Within r²SCAN, the (131) surface of LaGeBi in Cmcm is found to have a specific surface energy of 0.71 J m⁻².

The (10-10) surface of hexagonal Li2O2 in P63/mmc was studied in r²SCAN, where its specific surface energy equals 0.71 J m⁻².

Within r²SCAN, the (001) facet of AgInMo2O8 in #15 is found to have a specific surface energy of 0.25 J m⁻².

Within r²SCAN, the (101) facet of YNiGe in #62 (non-spin-polarized) is found to have a specific surface energy of 1.17 J m⁻².

The (110) surface of In2GeSe in I-42d was studied in r2SCAN+rVV10, where its specific surface energy equals 0.59 J m⁻².

Within r²SCAN, the (111) facet of ordered W0.8125Mo0.1875 in #38 is found to have a specific surface energy of 3.43 J m⁻².

Within r²SCAN, the (10-11) facet of SrY2O in #166 (remark: perhaps lowered by a distortion) is found to have a specific surface energy of 0.54 J m⁻².

The (211) surface of CaPd4As2 in P42/mnm was studied in r²SCAN, where its specific surface energy equals 1.01 J m⁻².

The (11-26) facet of ordered MgFeZr0.5Ti0.5P3O12 in #146 was studied in r2SCAN+U (remark: perhaps lowered by a distortion), where its specific surface energy equals 0.83 J m⁻².

Within r²SCAN, the (10-11) facet of WC-type MoC is found to have a specific surface energy of 3.51 J m⁻².

Within r²SCAN, the (001) facet of ScRuSn in #139 is found to have a specific surface energy of 0.56 J m⁻².

The (114) facet of NbAs in #109 was studied in r²SCAN, where its specific surface energy equals 2.05 J m⁻².